Cl substituting for Si at the (011) twin boundary in MnP-type NiSi, 1.51 solute atoms per nm²
functional: RPBE
remark: not checked against measurements
segregation energy from the same sort of site in bulk NiSi (negative if bound) (most stable site): -0.32 eV